Computed values

Crystal	Space group	System	Theory	Remark	Electron effective mass m* [m_0]
Cu4SiGeS6	P1	-	AM05	-	0.18
potassium gold(III) chloride (KAuCl4)	#15	-	PBEsol	doubtful	3.81
Ga6P4SbAs	C222	-	r2SCAN	-	0.14
C10H6Cl2N2S2	P-1	-	rVV10	-	0.87
LaSnSbO6	#162	-	r2SCAN	-	0.57
Na2ZnBr4	#65	-	BEEF-vdW	-	0.42
Hf2Ag2ZnF14	#12	pressure: 5 GPa	r2SCAN	-	1.71
Ba2SrCdTe4	#74	ordering with Imma symmetry, 62% of pairs unlike	r2SCAN	-	0.18
Cd3PbSe2Te2	#42	-	HISS	-	0.26
RbNa2Ag3P2	R-3m	-	PBEsol	doubtful	0.27
CdBe4S2Se3	#44	-	HSE06	doubtful	0.48
NaLiZnTe2	#156	-	PBEsol	-	0.11
Ag2Bi2ZrO4Se2	#139	ε_biax = -0.75% in the (001) plane	PBEsol	-	0.23
InGaAl5Sb7	#160	-	r2SCAN	-	0.09
NaLiBeGeSe4	#82	uniaxially strained by -0.5% along [001]	HSE06	-	0.67
C4Se6	#14	-	r2SCAN+D3(BJ)	doubtful	1.39